DFT results

According to r2SCAN+rVV10, a freestanding HfO2 membrane with (100) faces and 6 cation layers, derived from the antipolar orthorhombic Pbca polymorph (indices based on a 10.0 × 5.2 × 5.0 Å unit cell, +1.5% in-plane biaxial strain, no adsorbates) (remark: not checked against measurements; it may have no barrier to the lower form; only metastable) has a mean bond length in cation layer 1 (counted from the surface, mean of both faces) of 2.075 Å, a mean bond length in cation layer 2 (counted from the surface, mean of both faces) of 2.140 Å and a mean bond length in cation layer 3 (counted from the surface, mean of both faces) of 2.146 Å.

At the r2SCAN+rVV10 level, an isolated slab with 8 metal-atom layers built from bulk ferroelectric Pca21 ZrO2 in the (101) orientation (polar axis c, with 1 × (3 O replaced by 2 N) on each face per 37 Å² cell, faces named by its polarization as cut) (remark: not checked against measurements; the film left that phase as it relaxed, and what it became depends on the search) shows a mean bond length in cation layer 1 (counted from the polarization's positive face) of 2.077 Å, a mean bond length in cation layer 2 (counted from the polarization's positive face) of 2.150 Å, a mean bond length in cation layer 3 (counted from the polarization's positive face) of 2.158 Å, a mean bond length in cation layer 4 (counted from the polarization's positive face) of 2.135 Å, a mean bond length in cation layer 5 (counted from the polarization's positive face) of 2.136 Å and a mean bond length in cation layer 6 (counted from the polarization's positive face) of 2.157 Å.

At the r2SCAN+rVV10 level, an m-Hf0.5Zr0.5O2 (110) slab in vacuum (P21/c, 16 cation layers) (interleaved Hf and Zr atomic planes, adsorbate-free) (remark: not checked against measurements) shows a mean bond length in cation layer 1 (counted from the face with the higher vacuum level) of 2.070 Å, a mean bond length in cation layer 2 (counted from the face with the higher vacuum level) of 2.129 Å, a mean bond length in cation layer 3 (counted from the face with the higher vacuum level) of 2.126 Å, a mean bond length in cation layer 4 (counted from the face with the higher vacuum level) of 2.132 Å, a mean bond length in cation layer 5 (counted from the face with the higher vacuum level) of 2.133 Å and a mean bond length in cation layer 6 (counted from the face with the higher vacuum level) of 2.134 Å.